| Compound | Space group | Functional | Remark | Formation enthalpy [eV/atom] | measured |
|---|---|---|---|---|---|
| GaAlO3 | Cm | DFT-LDA | doubtful: it includes the strain energy of another functional's geometry | -2.73 | - |
| Sr$_{2}$WReO$_{6}$ | Fm$\bar{3}$m, cubic | SCAN | doubtful: it includes the strain energy of another functional's geometry | -2.40 | - |
| BiScO3 | R3c | GGA-PBEsol | - | -2.43 | - |
| MnPt5Ni6 | P4/mmm | r2SCAN meta-GGA | - | -0.15 | - |
| MgCoO2 | Pmn21 | r2SCAN meta-GGA | not the ground state; doubtful: it includes the strain energy of another functional's geometry | -1.96 | - |
| Rb3CrBr6 | I4/mmm | GGA-PBE | doubtful: it includes the strain energy of another functional's geometry | -1.40 | - |
| SrCaCr$_{2}$O$_{5}$ | Pmmm, orthorhombic | GGA-PBEsol | not the ground state | -2.36 | - |
| MnP-type iron monoarsenide | - | r2SCAN+rVV10 | doubtful: it includes the strain energy of another functional's geometry | -0.14 | formation enthalpy -43.51 kJ/mol (westerveldite, 298.15 K) |
| sulvanite Cu3NbSe4 | P-43m | MACE-MPA-0+D3(BJ) (machine-learned potential) | - | -0.44 | - |
| ruthenium monosilicide (RuSi) | Fm$\bar{3}$m, cubic | GGA-PBEsol | - | 0.03 | RuSi (phase not stated): formation enthalpy -0.43581 eV/atom |
| NaLiMn$_{2}$F$_{7}$ | Imm2, orthorhombic | PBE+U | - | -2.91 | - |
| ZrHfO$_{4}$ | P$\bar{4}$m2, tetragonal | PW91 | - | -3.57 | - |
| Al$_{6}$As$_{5}$Sb | Cm, monoclinic | GGA-PBE | doubtful: it includes the strain energy of another functional's geometry | -0.41 | - |
| TiGeSiO$_{6}$ | P2, monoclinic | r2SCAN meta-GGA | - | -2.66 | - |
| germanium(IV) oxide (GeO$_{2}$) | I$\bar{4}$m2, tetragonal | GGA-PBEsol | - | -1.60 | GeO2 (amorphous): formation enthalpy -128.3 kcal/mol (298 K, glass) |
| Mg$_{2}$TlAlBr$_{8}$ | Cmmm, orthorhombic | PET-MAD-S 1.6 (machine-learned potential) | - | -1.40 | - |
| ScNbPt$_{2}$ | Amm2, orthorhombic | MACE-MPA-0 (machine-learned potential) | - | -0.84 | - |
| Sr$_{2}$SnTiO$_{6}$ | Fm$\bar{3}$m, cubic | MACE-MPA-0 (machine-learned potential) | - | -2.82 | - |
| Pd$_{2}$MgNiO$_{4}$ | C2/m, monoclinic | GGA-PBEsol | doubtful: it includes the strain energy of another functional's geometry | -1.13 | - |
| ScZrPt4 | F-43m | GGA-PBEsol | - | -0.89 | - |
| Ti3SSe5 | P3m1 | GGA-PBE | doubtful: it includes the strain energy of another functional's geometry | -1.14 | - |
| GeSiO$_{4}$ | Cmmm, orthorhombic | revTPSS | doubtful: it includes the strain energy of another functional's geometry | -2.22 | - |
| Al3 Bi1 O6 | R3, #146 | revPBE | doubtful: it includes the strain energy of another functional's geometry | -2.24 | - |
| trinickel nitride (Ni$_{3}$N) | P6$_{3}$22, hexagonal | r2SCAN meta-GGA | doubtful: it includes the strain energy of another functional's geometry | 0.00 | - |
| sphalerite zinc monoselenide | - | r2SCAN meta-GGA | doubtful: it includes the strain energy of another functional's geometry | -0.85 | formation enthalpy -163 kJ/mol (298 K) |
| W$_{6}$ZnSiSe$_{6}$ | P$\bar{6}$, hexagonal | GGA-PBE | - | 0.00 | - |
| GeBi3SbSe7 | P3m1 | GGA-PBEsol | doubtful: it includes the strain energy of another functional's geometry | -0.32 | - |
| LaPdGa$_{3}$ | I$\bar{4}$m2, tetragonal | DFT-LDA | - | -0.74 | - |
| GaB$_{3}$N$_{3}$As | Pmm2, orthorhombic | PBE+D3(BJ) | - | -0.20 | - |
| Sb4SeTe5 | R-3m | r2SCAN+D3(BJ) | doubtful: it includes the strain energy of another functional's geometry | -0.16 | - |
| TaMoS$_{2}$Se$_{2}$ | P3m1, trigonal | PET-OMat-S (machine-learned potential) | doubtful: it includes the strain energy of another functional's geometry | -0.82 | - |
| ScGe2SbTe5 | P3m1 | DFT-LDA | doubtful: it includes the strain energy of another functional's geometry | -0.38 | - |